First-principles data

hybrid DFT (HSE06) predicts that Ti6BP2 [#189] has an E_form of -1.07 eV atom⁻¹.
r²SCAN+rVV10 gives HfSnPtS6 [P3m1] an E_form of -0.99 eV atom⁻¹.
DFT-PBEsol predicts that AcAg2BSe3S [P1] has an E_form of -0.76 eV atom⁻¹.
DFT (LDA) predicts that zinc-blende BP [F-43m] has an E_form of -0.46 eV atom⁻¹. Measurements on it find a formation enthalpy of -115.5 kJ/mol (cubic, 298 K).
PET-OMAD-S (machine-learned potential) predicts that ZrHf2B6 [#191] has an E_form of -1.06 eV atom⁻¹.
r²SCAN+rVV10 predicts that ordered Cd0.8Hg0.2S [#160] (remark: doubtful: it includes the strain energy of another functional's geometry) has an E_form of -0.69 eV atom⁻¹.
PET-MAD-S 1.6 (machine-learned potential) predicts that stannite-type Ag2ZnGeS4 has an E_form of -0.49 eV atom⁻¹. When Ag2ZnGeS4 (phase not stated) is measured, the formation enthalpy is -448.9 kJ/mol, or -0.5816 eV/atom (298.15 K, from equilibrium with GeS, Ge and ZnS, extrapolated from about 500 K, EMF of galvanic cells).
OFR2 gives Ti7Ir [#200] an E_form of -0.19 eV atom⁻¹.
rSCAN gives Nb2VZn [#123] (remark: doubtful: it includes the strain energy of another functional's geometry) an E_form of -0.03 eV atom⁻¹.
PET-OMat-S (machine-learned potential) gives TiCuPtAl [#216] an E_form of -0.72 eV atom⁻¹.
r²SCAN+SOC gives Ba4Hg [#87] an E_form of -0.28 eV atom⁻¹.
SG4 gives MgPtCuGa [#216] an E_form of -0.47 eV atom⁻¹.
DFT (r2SCAN) gives YScInN3 [P2/m] an E_form of -1.31 eV atom⁻¹.
r²SCAN+D3(BJ) gives Li2ZnScInSe4S [Cm] (remark: doubtful: it includes the strain energy of another functional's geometry) an E_form of -1.27 eV atom⁻¹.
PET-OMAD-S (machine-learned potential) gives Nb2PtPd3 [#25] an E_form of -0.54 eV atom⁻¹.
DFT (r2SCAN) gives Nb4MoSi [#65] an E_form of -0.19 eV atom⁻¹.
DFT-PBEsol gives Ta5Ge [Cmmm] an E_form of -0.11 eV atom⁻¹.
SevenNet-0 (machine-learned potential) predicts that SnTi3CGe3 [#156] has an E_form of 0.25 eV atom⁻¹.
DFT (LDA) gives Sn2SeTe [R-3m] (remark: doubtful: it includes the strain energy of another functional's geometry) an E_form of -0.34 eV atom⁻¹.
PET-OMat-S (machine-learned potential) gives Ta2AuSi [P4/mmm] an E_form of -0.17 eV atom⁻¹.
DFT-PBEsol predicts that BaIrAs2 [R-3m] has an E_form of -0.71 eV atom⁻¹.
rSCAN predicts that Pb2SnS2Te [P-3m1] (remark: doubtful: it includes the strain energy of another functional's geometry) has an E_form of -0.49 eV atom⁻¹.
DFT-PBEsol predicts that TiTaW2 [#47] has an E_form of -0.02 eV atom⁻¹.
vdW-DF3-opt2 predicts that Rb2AuBr [#225] has an E_form of -1.12 eV atom⁻¹.
hybrid DFT (HSE06) predicts that TiRuCu2 [#123] has an E_form of -0.27 eV atom⁻¹.
r²SCAN+D3(BJ) gives Ag3SeF [R3] (remark: doubtful: it includes the strain energy of another functional's geometry) an E_form of -0.49 eV atom⁻¹.
hybrid DFT (HSE06) gives Ag2CuAl4 [#123] (remark: doubtful: it includes the strain energy of another functional's geometry) an E_form of 0.00 eV atom⁻¹.
DFT-PBEsol predicts that Mg6BeSe3Te4 [#160] has an E_form of -0.89 eV atom⁻¹.
r²SCAN+rVV10 predicts that BaMgSi3 [I-4m2] has an E_form of -0.19 eV atom⁻¹.
OFR2 predicts that ScV3Ru4 [#123] (remark: doubtful: it includes the strain energy of another functional's geometry) has an E_form of -0.34 eV atom⁻¹.
DFT-PBEsol gives Pd3FeCu2 [P4/mmm] an E_form of -0.09 eV atom⁻¹.
SevenNet-l3i5 (machine-learned potential) predicts that TiCoSi [#129] has an E_form of -0.78 eV atom⁻¹.